Computed values

crystal & space group & case & method & result \\
\hline
H4 In1 S4 Tl3 & P1, no. 1 & - & rVV10 & hole mass (harmonic mean over directions) 1.528 m_e; highest zone-centre vibration of the computed cell 4254 cm⁻¹ \\
NaCa2AsO & P4/mmm & - & r²SCAN+D3(BJ) & hole mass (harmonic mean over directions) 0.233 m_e \\
ordered Hg0.2Zn0.8Se0.8Te0.2 & Imm2, no. 44 & - & LDA & hole mass (harmonic mean over directions) 0.130 m_e; shear modulus (Hill average) 25.85 GPa; Young's modulus (Hill average) 68.41 GPa; Poisson's ratio (Hill average) 0.323; longitudinal speed of sound in a polycrystal 3.981 km/s \\
ordered AlSb0.5As0.5 & P-4m2, no. 115 & 1:1 superlattice & r2SCAN & hole mass (harmonic mean over directions) 0.226 m_e \\